Simulation summary

| compound | symmetry | functional | result |
|---|---|---|---|
| HgGa2O4 | #227 | r2SCAN meta-GGA | shear modulus 50 GPa; Young's modulus 137 GPa |
| GaTi3N2 | #194 | r2SCAN meta-GGA | density 5.68 g/cm³; energy above competing phases 21 meV/atom; cohesive energy 5.93 eV/atom; states at Fermi level 0.58 per eV per atom |